Computed values

| Formula | Symmetry | Case | Functional | Remark | Maximum zone-center phonon frequency (no LO-TO splitting) [cm⁻¹] |
|---|---|---|---|---|---|
| rhombohedral AgAl4 | R-3m, rhombohedral | -1% axial strain in the [11-20] direction | DFT (r2SCAN) | without LO-TO splitting | 338 |
| tetragonal PbTe2 | I4/mcm, tetragonal | +2.25% shear deformation between [110] and [001] | hybrid DFT (HSE06) | without LO-TO splitting | 186 |